Calculated properties

| formula | space group | system | theory | remark | result |
|---|---|---|---|---|---|
| Mg2TiAu3 | P4/mmm | - | DFT (PBEsol) | - | near-Fermi-level density of states (DOS, window half-width ≈ 0.2 eV) 0.527 states/eV per atom; electron spin polarization in an energy window around E_F 16.18 %; maximum site-projected spin moment 0.632 μB |
| Pb4SnSSe4 | R3m | Cl substituting for S, 1 in 4 | r2SCAN+SOC | doubtful: it includes the strain energy of another functional's geometry | substitution energy -0.5 eV |
| VTeI | P21/m | - | MVS | doubtful | electron effective mass 1.67 m0 |
| In2GaN3 | C2221 | neutral Ga vacancy, 24-atom cell, from the pure elements | DFT (r2SCAN) | - | defect formation energy 7.5 eV |